Computed values

DFT-PBEsol run on tetragonal Cd4Se3Te (No. 123) (remark: doubtful: the average over energy may be far from the value at the Fermi level itself, and can even change the other way) finished: density of states within about 0.4 eV of the Fermi level = 0.326 states/eV per atom
DFT-PBE run on trigonal Co2Ag (No. 164), Au-on-Co substitution, 5.56% Au doping finished: density of states within about 0.4 eV of the Fermi level = 0.912 states/eV per atom, spin polarisation near the Fermi level = -65.33 %, net spin moment of the cell = 29.11 μB, largest spin moment on one atom = 1.776 μB
DFT-PBEsol run on zincblende CdO, (110) surface plane, 7.2 Å thin film finished: surface energy = 0.81 J/m²; vs expt.: CdO (Fm-3m): mean surface energy = 0.5 J/m² (rough surface enthalpy from heat of dissolution of powder, heat of solution calorimetry)
DFT-PBEsol run on rhombohedral ScGa3O6 (No. 146) finished: volume = 10.2 Å³ per atom
DFT (LDA) run on ScS, (001) film, about 8 Å thick, with Sn for the outermost Sc finished: density of states within about 0.2 eV of the Fermi level = 0.426 states/eV per atom
DFT-PBEsol run on rhombohedral SnGe4STe4 (No. 160), (11-20) surface plane, 8.4 Å thin film finished: mean distance to the nearest neighbour = 2.693 Å, distance between the film's outermost nuclei = 6.516 Å, shortest distance between two atoms = 2.437 Å
optB88-vdW run on monoclinic CsSc3Au2Te6 (No. 12) (remark: doubtful: it includes the strain energy of another functional's geometry) finished: formation energy = -0.95 eV per atom
revPBE run on L10 PtZn, (110) surface plane, 14.2 Å thin film (remark: doubtful: it includes the strain energy of another functional's geometry) finished: surface energy = 1.49 J/m²
DFT-PBE run on tetragonal HfZrN2 (No. 123), (110) surface plane, 4.6 Å thin film finished: density of states within about 0.2 eV of the Fermi level = 0.512 states/eV per atom
r2SCAN+D3(BJ) run on rocksalt ScN (No. 225), (001) surface plane, 4.5 Å thin film finished: ionization energy = 3.44 eV
PW91 run on Nb2AsP (Imm2), (100) surface, 5.0 Å film finished: work function = 4.35 eV
LAK run on rhombohedral B5N3As2 (No. 160) finished: density of states within about 0.4 eV of the Fermi level = 0.061 states/eV per atom